Simulation summary

Crystal  Symmetry  System  Functional  Ionisation energy [eV]
SrV<sub>3</sub>O<sub>8</sub>  C2/m  (110) face, 14.0 Å film  HISS  7.44
SrLaAgSe3  P21/m  (100) surface, 15.3 Å film  HSE  5.64
BaCdOS  P6<sub>3</sub>mc  (11-20) face, 6.3 Å film  r²SCAN  4.77
Rb2HfCl6  -  (10-11) film, about 12 Å thick ({111} on the underlying cubic axes), with Cs for the outermost Rb  r²SCAN  7.03